We ran optB86b-vdW on Si_P in Fr4ZnP2 in #166 (1 in 8) and found that its total magnetization of the cell is 1 μ_B and its largest local magnetic moment (spin contribution) is 0.167 μ_B. We ran DFT (r2SCAN) on the (001) surface of Pd13Sn2 in P-1 (15.4 Å film) and found that its N(E) within ~0.2 eV of E_F is 0.966 states/eV per atom.